DFT results

| Compound | Symmetry | System | Method | Remark | Result |
|---|---|---|---|---|---|
| 4H-SiC | - | silicon vacancy next to an interstitial oxygen atom, on the hexagonal site of Si, net spin 0 μB at charge 0 and 1 μB at charge -1 | DD-r²SCAN | the same atoms are lower as another defect; the spin is unsure; may be a broken-symmetry spin state | mass-weighted atomic displacement between the relaxed 0 and -1 charge states 1.60 amu^½ Å; largest single-atom relaxation between charge states 0 and -1 0.33 angstrom |
| monoclinic Ga2O3 | - | cobalt at the gallium position, on the Ga site with 6 O neighbours at a mean 2.00 Å, net spin 0 μB at charge 0 and 1 μB at charge -1, in a metastable form at charge -1 | DD-r²SCAN | the spin is unsure; a lower electronic state was found | mass-weighted atomic displacement between the relaxed 0 and -1 charge states 2.04 amu^½ Å; largest single-atom relaxation between charge states 0 and -1 0.20 angstrom |
| zinc telluride ZnTe | - | zinc vacancy, net spin 1 μB at charge -1 and 0 μB at charge -2 | r2SCAN | depends on the cell's size | mass-weighted atomic displacement between the relaxed -1 and -2 charge states 1.67 amu^½ Å; largest single-atom relaxation between charge states -1 and -2 0.07 angstrom |
| monoclinic ZrO2 | - | beryllium at the zirconium position, net spin 0 μB at charge 0 and 1 μB at charge -1, in a metastable form at charge 0 | DD-r²SCAN | it has rearranged away from the named sites; the same atoms are lower as another defect; one charge is never the lowest (negative U) | mass-weighted atomic displacement between the relaxed 0 and -1 charge states 4.14 amu^½ Å; largest single-atom relaxation between charge states 0 and -1 0.52 angstrom |
| hafnium zirconium oxide HfZrO4 | Pc | tantalum at the hafnium position, net spin 0 μB at charge -3 and 1 μB at charge -4 | r2SCAN | one charge would lose its carrier to a band | mass-weighted atomic displacement between the relaxed -3 and -4 charge states 7.04 amu^½ Å; largest single-atom relaxation between charge states -3 and -4 0.38 angstrom |
| quartz (SiO2) | P3221 | carbon at the silicon position next to an interstitial fluorine atom, net spin 0 μB at charge +1 and 1 μB at charge 0 | r2SCAN | the same atoms are lower as another defect; it has rearranged away from the named sites | mass-weighted atomic displacement between the relaxed +1 and 0 charge states 11.56 amu^½ Å; largest single-atom relaxation between charge states +1 and 0 1.53 angstrom |
| Si | - | substitutional sulfur next to an interstitial oxygen atom, net spin 1 μB at charge +1 and 0 μB at charge 0, in a metastable form at charge 0 | r2SCAN | - | mass-weighted atomic displacement between the relaxed +1 and 0 charge states 1.90 amu^½ Å; largest single-atom relaxation between charge states +1 and 0 0.17 angstrom |
| alpha-Al2O3 | - | interstitial platinum atom, net spin 1 μB at charge +1 and 0 μB at charge 0 | HSE06 | - | mass-weighted atomic displacement between the relaxed +1 and 0 charge states 11.60 amu^½ Å; largest single-atom relaxation between charge states +1 and 0 0.73 angstrom |
| gallium arsenide GaAs | - | tellurium at the arsenic position next to a gallium vacancy, net spin 1 μB at charge -1 and 0 μB at charge -2 | DD-r²SCAN | - | mass-weighted atomic displacement between the relaxed -1 and -2 charge states 3.23 amu^½ Å; largest single-atom relaxation between charge states -1 and -2 0.24 angstrom |
| aluminum nitride AlN | - | interstitial oxygen atom, net spin 1 μB at charge +1 and 0 μB at charge 0 | HSE06 | the same atoms are lower as another defect | mass-weighted atomic displacement between the relaxed +1 and 0 charge states 2.72 amu^½ Å; largest single-atom relaxation between charge states +1 and 0 0.40 angstrom |
| A-type La2O3 | - | chromium at the lanthanum position, net spin 0 μB at charge +3 and 1 μB at charge +2 | r2SCAN | - | mass-weighted atomic displacement between the relaxed +3 and +2 charge states 3.00 amu^½ Å; largest single-atom relaxation between charge states +3 and +2 0.24 angstrom |